Formula & System & Functional & Remark & Core-level Ti 2p3/2 binding energy (from the Fermi level, calibrated to one measured line) [eV] \\
\hline
clean (100) surface of TiN & surface Ti atom (bonded to 5 N, and to C of the adsorbate; level with the adsorbate-free surface's top heavy atom; one of 2 alike) beside intact adsorbed thiophene, coverage 0.86 per nm² & PBEsol ΔSCF on r2SCAN+rVV10 geometries & its lab check passed, but had no case like this; its calibration, in a metal, may not carry over & 454.93 \\
clean C54-TiSi2(001) slab & surface Ti atom (bonded to 8 Si, and to N of the adsorbate; 0.1 Å above the adsorbate-free surface's top heavy atom) beside intact adsorbed SiMe2(NMe2)2, coverage 0.64 per nm² & r2SCAN ΔSCF on r2SCAN+rVV10 geometries & its lab check passed, but had no case like this; the thin slab distorts; the surface is metastable, as it has a lower form; its calibration, in a metal, may not carry over & 454.11 \\